Computed values

Task: estimate the rev-vdW-DF2//r2SCAN+rVV10 result for the reaction O(surface) + 2 HBr(g) → 2 Br(surface) + H2O(g) on initially bare (10-10) surface of wurtzite ZnO, with 1.5 nm⁻² O each replaced by 2 Br (simulation cell with a 1.34 nm² cross-section parallel to the surface) (remark: not checked against measurements).
Answer: mean reaction energy between zero coverage and this coverage -2.51 eV and mean energy of reaction for raising the coverage from 0.7 per nm² to this value -2.53 eV

Q: What does ωB97M-V//r2SCAN+rVV10 give for AlMeCl2 adsorbed on amorphous SiO2 with 4.1 OH per nm² (coverage 0.69 per nm², intact) (remark: the same calculation in r2SCAN+rVV10 missed its lab check; one small patch, and a learned potential made the glass; counts from the monomer, though the vapour can be largely dimers; the surface is metastable, as it has a lower form)?
A: The adsorption energy E_ads (negative = exothermic) is -1.64 eV.

Q: What does DFT-r2SCAN give for a Zn atom (bonded to 4 O; to 5 O without the defect; 2.60 Å from the defect) at interstitial H (charge +1; as a hydroxyl; nearest metals In at 2.5 Å, Zn at 2.6 Å, In at 2.6 Å, Zn at 2.7 Å and Ga at 2.9 Å) in low-density a-InGaZnO4 (ρ = 5.53 g/cm³) (remark: such values missed their lab check; a learned potential made the glass; includes a lasting rearrangement of the glass)?
A: The ⁶⁷Zn quadrupolar coupling constant C_Q is 24.6 MHz and the electric field gradient asymmetry parameter is 0.31.

Task: estimate the binary-encounter-Bethe (BEB) theory on Hartree-Fock orbitals with an ωB97M-V threshold result for gaseous iPr-amd (name: the neutral radical of the N,N'-diisopropylacetamidinato ligand) (remark: not checked against measurements).
Answer: total ionisation cross section σ_ion for 70 eV electrons 23.4 Å², total ionisation cross section σ_ion for 100 eV electrons 23.0 Å², total ionisation cross section σ_ion for 200 eV electrons 18.5 Å², total ionisation cross section σ_ion for 500 eV electrons 10.9 Å² and total ionisation cross section σ_ion for 1000 eV electrons 6.64 Å²

Task: estimate the rev-vdW-DF2 result for a 180°-twisted PtSe2 bilayer with AbC AcB stacking (in-plane lattice strained +2% along both axes, site letters run upward, cations lowercase and anions uppercase) (remark: not checked against measurements).
Answer: Δφ (electrostatic potential in vacuum, above minus below) 84.0 mV, interlayer shear mode (SM) frequency for rigid layers 18.5 cm⁻¹, rigid-layer breathing mode frequency 29.3 cm⁻¹ and site-averaged interlayer electrostatic potential difference φ_upper − φ_lower 70.5 mV

Task: estimate the ωB97X-D3(BJ) result for gaseous Se(SiMe3)2⁺ (doublet, cation of: bis(trimethylsilyl)selenium).
Answer: Se(center)–Si(ligand) distance 2.384 Å and θ_Si-Se-Si 107 °

Task: estimate the ωB97M-V/SMD//B3LYP-D4 result for Si(OH)F2-OSiH3 + NH4⁺/F⁻ (aqueous Si–O cleavage, SiO2 cluster model) (explicit solvation by 3 extra waters, 1 molar etchant in preassociated form, associative channel) (remark: this method missed its lab check; the vibrations don't confirm a saddle).
Answer: G(TS4) − G(separated reactants) for Si-O cleavage at 25 °C 30.1 kJ/mol

Task: estimate the RPBE + defect scattering theory result for C_{i} in intermetallic ZrAl (Cmcm, No. 63) (remark: not checked against measurements).
Answer: orientationally averaged specific residual resistivity (dilute limit) 13.1 μΩ cm per at.%

Task: estimate the r2SCAN+rVV10 result for an m-Hf0.5Zr0.5O2 (110) slab in vacuum (P21/c, 8 cation layers) (Hf/Zr alternating plane by plane, εxx = εyy = -1.5%, unpassivated) (remark: this method missed its lab check).
Answer: cation interlayer relaxation Δd_1,2 vs. bulk (counted from the higher-E_vac surface) -15.9 %, cation interlayer relaxation Δd_2,3 vs. bulk (counted from the higher-E_vac surface) 7.4 %, cation interlayer relaxation Δd_3,4 vs. bulk (counted from the higher-E_vac surface) -5.0 %, cation interlayer relaxation Δd_4,5 vs. bulk (counted from the higher-E_vac surface) 3.0 %, cation interlayer relaxation Δd_5,6 vs. bulk (counted from the higher-E_vac surface) -5.2 % and cation interlayer relaxation Δd_6,7 vs. bulk (counted from the higher-E_vac surface) 7.3 %

Q: What does r2SCAN-D4//ωB97X-D3(BJ) give for the gas-phase dissociative ionization e⁻ + Ir(EtCp)(CO) → Ir(EtCp)⁺ + CO + 2 e⁻ (remark: not checked against measurements; a ground state's spin is unsure)?
A: The Eth (thermochemical, 0 K) is 9.69 eV.

Q: What does RPBE give for substitutional S on Mo sites at the (112)[1-10] symmetric tilt grain boundary of C11b-MoSi2 (1 solute atom per 0.82 nm²) (remark: not checked against measurements; the solute relaxes over 1 Å off that site)?
A: The E_seg,min (from a substitutional site in bulk MoSi2, negative if bound) is -1.95 eV.

Task: estimate the r2SCAN+rVV10//rev-vdW-DF2 result for intermetallic Hf5Al3 (P63/mcm, No. 193) (remark: has imaginary modes).
Answer: ΔHf(298 K), harmonic approximation -0.338 eV per atom

Task: estimate the RPBE on rescaled r2SCAN geometries result for H migration by the interstitial mechanism in NiAl (Pm-3m) (remark: not checked against measurements).
Answer: 3D migration energy barrier Em without zero-point correction 0.49 eV and 3D diffusion barrier with r2SCAN zero-point correction 0.50 eV

Q: What does r2SCAN on HSE06 geometries give for O_{i} in hexagonal lanthanum oxide (charge +1, spin 1/2, about Ci symmetry, nucleus: La with 7 O at 2.36 to 2.73 Å, 4.73 Å from the atom with the most spin, mean of 2 alike) (remark: this charge is never the stable one; the isotropic part lacks core polarization)?
A: The ¹³⁹La isotropic hyperfine coupling constant is 1.92 MHz and the b(¹³⁹La) (A∥ = a_iso + 2b) is 1.72 MHz.

Q: What does optB88-vdW//rev-vdW-DF2 give for the reaction (CH3)3CNH2* + O* → (CH3)3CNH* + OH* on Mo(110) (remark: not checked against measurements)?
A: The reaction energy for separately adsorbed reactants and products is 0.28 eV.

Task: estimate the PBEsol (partly with r2SCAN force constants) + T-matrix and Boltzmann transport result for the As vacancy in c-boron arsenide (N_defect = 1e20 cm^-3, charge state +1, free-carrier scattering omitted) (remark: the same calculation in r2SCAN missed its lab check on dopants that give free carriers; from a small supercell, whose images affect the defect strongly; a lower structure may have been missed; this charge state may not be the stable one).
Answer: mode-averaged phonon-defect scattering rate at ν = 1.5 THz 1.8 ns⁻¹, mode-averaged phonon-defect scattering rate at ν = 2 THz 6.1 ns⁻¹, mode-averaged phonon-defect scattering rate at ν = 3 THz 39 ns⁻¹, mode-averaged phonon-defect scattering rate at ν = 4 THz 110 ns⁻¹, mode-averaged phonon-defect scattering rate at ν = 6 THz 100 ns⁻¹ and mode-averaged phonon-defect scattering rate at ν = 8 THz 88 ns⁻¹

Q: What does HSE06 (partly with r2SCAN force constants) + T-matrix and Boltzmann transport give for Er_{Si} in 4H-silicon carbide (P63mc, No. 186) (4H, Si(k) site, q = -1, defect concentration 1×10²⁰ cm⁻³, free-carrier scattering neglected) (remark: the same calculation in r2SCAN missed its lab check on dopants that give free carriers; the defect's scattering is probably a little low; from a small supercell, whose images affect the defect strongly)?
A: The κ_lat perpendicular to c at 300 K is 143 W m⁻¹ K⁻¹ and the c-axis lattice thermal conductivity κL at 300 K is 124 W m⁻¹ K⁻¹.

Q: What does rev-vdW-DF2//r2SCAN+rVV10 give for the reaction C3H9OSi* + H* → C3H10OSi at a full inhibitor layer of (dimethylamino)trimethylsilane (bound by SiMe3(NMe2) + H* → SiC3H9* + C2H7N; 2.7 per nm²) on a-Al2O3 with an OH site density of 7.2 sites/nm² (cell footprint 1.11 nm²) (remark: r2SCAN+rVV10 missed its lab check on layers' densities and losses; one patch of a glass that a learned potential made; the slab has a lower form)?
A: The activation energy barrier is 0.49 eV, the energy of reaction to the adsorbed products is 0.39 eV, the ΔE_rxn to the separated products is 1.56 eV and the E_des of the gaseous product is 1.17 eV.

Q: What does RPBE on r2SCAN+rVV10 geometries give for single Cs atom on free-standing graphene with a six-atom vacancy (one ring removed) whose 6 edge atoms are each terminated by one F (remark: the same calculation in r2SCAN+rVV10 missed its lab check)?
A: The binding energy at the most stable site, relative to the free atom (positive = bound) is 1.32 eV, the transition-state energy for penetration relative to the free atom is 1.83 eV, the energy at the most stable site relative to an adatom on the pristine sheet is -0.22 eV and the transition-state energy for passing through the sheet, relative to an adatom on the pristine sheet is 2.92 eV.

Q: What does DFT-r2SCAN give for O_{N} in wurtzite aluminum nitride (in the q = -1 charge state)?
A: The Bader charge on a single Al atom at 3.0 Å from the defect centre is 2.39 e, the average Bader charge of 3 N atoms 3.2 Å from the defect center is -2.41 e, the Bader charge on a single N atom at 3.4 Å from the defect centre is -2.43 e, the Bader charge on a single N atom at 4.2 Å from the defect centre is -2.45 e, the Bader charge on a single Al atom at 4.4 Å from the defect centre is 2.40 e and the Bader charge on a single Al atom at 5.3 Å from the defect centre is 2.40 e.

Task: estimate the scalar-relativistic r2SCAN result for the P–Bi pair (neutral atoms, isolated) (lowest-lying electronic state obtained).
Answer: gap from the lowest to the next electron configuration found with the atoms 0.3 Å apart 0.02 eV, gap from the lowest to the next electron configuration found with the atoms 0.35 Å apart 0.54 eV, gap from the lowest to the next electron configuration found with the atoms 0.45 Å apart 0.49 eV, gap from the lowest to the next electron configuration found with the atoms 0.5 Å apart 0.09 eV and gap from the lowest to the next electron configuration found with the atoms 0.6 Å apart 0.29 eV

Q: What does rev-vdW-DF2 give for Nb_Mo–H_ad complex in free-standing monolayer 2H-MoSe2?
A: The charge state with the lowest formation energy at midgap EF is 0.00 e.

Task: estimate the a collision-limit estimate on PBE0-D3(BJ) result for the gas-phase reaction LaCp3(C2H4) → LaCp3 + C2H4 (remark: not checked against measurements; at the collision or kT/h limit).
Answer: maximum possible log10 k∞ at 200 °C, k∞ in s⁻¹ 13.0

Q: What does DFT-r2SCAN give for an O vacancy in a stack of amorphous Al2O3 between TaN(001) electrodes (8.8 Å from the electrode's outer plane at interface 2, in the amorphous Al2O3, at a site bonded to 3 Al, 8.0×10¹³ per cm²) (remark: one site in one model; includes another atom's leaving its site)?
A: The charge state q(EF = EF,electrode) is 0.00 e, the Bader electrons gained by the electrode from the defect is -0.06 and the shortest Al–Al interatomic distance across the vacancy is 2.67 Å.

Q: What does DFT-HSE06 give for Mn_{Si} in beta-silicon nitride (charge -1, spin 2, about Cs symmetry, nucleus: Si with 4 N at 1.69 to 1.74 Å, 3.04 Å from the atom with the most spin) (remark: the isotropic part lacks core polarization)?
A: The A_iso(²⁹Si) is -5.58 MHz and the ²⁹Si dipolar hyperfine coupling T (A∥ = a_iso + 2T) is -0.67 MHz.

Task: estimate the DFT-HSE06 result for interstitial H in ZnTe (F-43m) (in its lowest form at each charge) (remark: not checked against measurements).
Answer: change in charged-state formation energy at EF = VBM, q = -1, hydrostatic ΔV/V = -1.5% 18 meV, change in charged-state formation energy at EF = VBM, q = -1, hydrostatic ΔV/V = +1.5% -23 meV, formation energy relative to the unstrained crystal at -2% biaxial strain in the (001) plane, most stable orientation, defect charge -1, Fermi energy at the valence band edge -50 meV, formation energy relative to the unstrained crystal at +2% biaxial strain in the (001) plane, most stable orientation, defect charge -1, Fermi energy at the valence band edge -132 meV, formation enthalpy change of the defect in charge state -1 with uniaxial loading along [110] to -1% strain, preferred orientation, Fermi energy at the valence-band edge -56 meV and formation enthalpy change of the defect in charge state -1 with uniaxial loading along [110] to +1% strain, preferred orientation, Fermi energy at the valence-band edge -35 meV

Q: What does rev-vdW-DF2//r2SCAN+rVV10 give for the reaction Hf(NMe2)4 → HfC8H24N4(H)* (in which the surface's O-H bond parts, with what it took from the surface in brackets; Hf(NMe2)4 = tetrakis(dimethylamido)hafnium) at a full inhibitor layer of (dimethylamino)trimethylsilane (bound by SiMe3(NMe2) + H* → SiC3H9* + C2H7N; 2.5 per nm²), less one molecule per cell, on amorphous HfO2 with 6.7 OH per nm² (1.19 nm² cell) (remark: not checked against measurements; one patch of a glass that a learned potential made)?
A: The reaction energy before product desorption, relative to the separated reactants is -1.16 eV.

Task: estimate the HSE06 on r2SCAN geometries result for an In atom (bonded to 6 O; 3.75 Å from the defect) at interstitial H (charge -1; as a hydroxyl; nearest metals Zn at 2.3 Å, Zn at 2.4 Å, Ga at 2.5 Å, In at 2.7 Å and In at 3.0 Å) in amorphous multicomponent oxide with In, Ga and Zn cations in a mole ratio of 1:2:1 (remark: such values missed their lab check, which had only other elements; a learned potential made the glass; metals trap two of the electrons, and in HSE06 such forms are almost never as stable as charge +1; the sign means little, as η is near 1).
Answer: QCC C_Q for In-115 262 MHz

Q: What does r2SCAN + spin-orbit coupling + Boltzmann transport with a constant mean free path give for intermetallic Ca3Ag8 (Im-3m, No. 229) (structure optimized with r2SCAN) (remark: not checked against measurements)?
A: The orbital contribution to the transverse MR ratio (3-axis avg., B·λ = 100 T·nm) is 6.7 %, the orbital contribution to the transverse MR ratio (3-axis avg., B·λ = 1000 T·nm) is 160 %, the longitudinal orbital MR (three-axis average, field × mean free path = 100 T nm) is 3.9 % and the longitudinal orbital MR (three-axis average, field × mean free path = 1000 T nm) is 45 %.

Q: What does r2SCAN-D4//ωB97X-D3(BJ) give for the gas-phase dissociative ionization e⁻ + AsH(OMe) → AsH + OCH3⁺ (rearranged) + 2 e⁻ (remark: not checked against measurements)?
A: The Eth (thermochemical, 0 K) is 10.09 eV.

Q: What does ωB97M-V//ωB97X-D3(BJ) give for the dissociative attachment of a free electron to FeCl2(CO)3 (gas phase, products FeCl(CO)3⁻ and Cl) (remark: not checked against measurements; far from the other functionals; a ground state's spin is unsure)?
A: The Eth (thermochemical, 0 K) is 0.65 eV.

Task: estimate the LAK ΔSCF on r2SCAN geometries result for an O atom (neighbours Ga at 1.93 Å (which has 5 O), Ga at 1.94 Å (5 O), Zn at 2.04 Å (5 O), In at 2.16 Å (5 O)) in amorphous multicomponent oxide with In, Ga and Zn cations in a mole ratio of 1:3:2 (quenched structure 7, no defects) (remark: not checked against measurements; a learned potential made the glass).
Answer: EB(O 1s) − ⟨EB(O 1s, defect-free film)⟩ 0.21 eV